Calculated properties

HSE06+D3 predicts that Ge2As2Se5 (space group P-3m1) has a computed band gap of 0.63 eV.

r2SCAN predicts that double perovskite Ca2FeReO6 has a computed band gap of 0.00 eV. Measurements on it find a band gap of 0.05 eV (monoclinic double perovskite, approximate, below 150 K, photoelectron spectroscopy).

DD-RSH-CAM with spin-orbit coupling gives Y2ZnS4 (space group Pnma) a computed band gap of 3.92 eV.

DD-r2SCANH with spin-orbit coupling predicts that ZnBeSi2N4 (space group I-4) has a computed band gap of 5.64 eV.

r2SCAN gives pyrochlore Lu2Hf2O7 (space group Fd-3m) a computed band gap of 3.19 eV.

GW (G0W0@r2SCAN) predicts that BeHgGe2As4 (space group I-4) (start: r²SCAN) has a computed band gap of 0.82 eV.

r2SCAN gives YTl2 (space group Cmmm) a computed band gap of 0.00 eV.

r2SCAN+rVV10 predicts that Bi2SeS2 (space group Pnma) has a computed band gap of 1.44 eV.

HSE06 gives NaPrSe2 (space group R-3m) (remark: 4f levels left out) a computed band gap of 2.48 eV.

r2SCAN gives Ti3ON (space group C2/m) a computed band gap of 0.00 eV.

HSE06 gives ordered Hg0.25Zn0.75Te (space group Pmn21) a computed band gap of 1.58 eV.

HSE06 gives Na2MgBr4 (space group Pbam) a computed band gap of 5.17 eV.

an optimally tuned hybrid with spin-orbit coupling predicts that Cd2Ga2O5 (space group R3m) has a computed band gap of 1.89 eV.

HSE06 predicts that ScAlTe3 (space group Cmc21) has a computed band gap of 1.33 eV.

DD-r2SCANH with spin-orbit coupling gives Ga2Te3 (space group Cc) a computed band gap of 1.24 eV. Experimentally, Ga2Te3 (F-43m) has a band gap of 1.1 eV (298 K).

G0W0 with spin-orbit coupling predicts that pyrite-type MgTe2 (space group Pa-3) has a computed band gap of 2.15 eV.

HSE06 predicts that SrMg7Zn56O64 (space group Cm) has a computed band gap of 2.81 eV.

HSE06 gives HoY3O6 (space group Ia-3) (remark: 4f levels left out) a computed band gap of 5.60 eV.

r2SCAN predicts that SrCaP2 (space group P-62m) has a computed band gap of 0.75 eV.

HSE06 predicts that La4CoO8 (space group Cmmm) has a computed band gap of 2.55 eV.

DD-r2SCANH with spin-orbit coupling gives BaSi2O5 (space group Cmce) a computed band gap of 7.72 eV.

r2SCAN predicts that Ti2TcFe (space group Fm-3m) has a computed band gap of 0.00 eV.

r2SCANh predicts that NiAsO4 (space group I41md) has a computed band gap of 1.09 eV.

r2SCAN gives NiOs2O6 (space group P321) a computed band gap of 0.00 eV.

HSE06 gives Ag3BiSe3 (space group P-31m) a computed band gap of 0.98 eV.

r2SCAN+rVV10 predicts that Si2Te (space group Cmcm) has a computed band gap of 0.00 eV.

HSE06 gives SnO (space group Cmce) a computed band gap of 2.11 eV. In the lab, SnO (P4/nmm) shows a band gap of 0.7 eV (indirect, approximate).

HSE06 gives Ca2Bi2O5 (space group P-1) a computed band gap of 3.88 eV.

HSE06 predicts that Pb15Zr16VO48 (space group P1) has a computed band gap of 2.35 eV.

r2SCAN gives palmierite-type Pb3V2O8 a computed band gap of 3.36 eV.

an optimally tuned hybrid with spin-orbit coupling gives chalcopyrite AgInSe2 (space group I-42d) a computed band gap of 1.15 eV. Experimentally, it has a band gap of 1.2 eV (chalcopyrite, direct).

HSE06 predicts that Sr4(CN2)N2 (space group Pnma) has a computed band gap of 2.14 eV.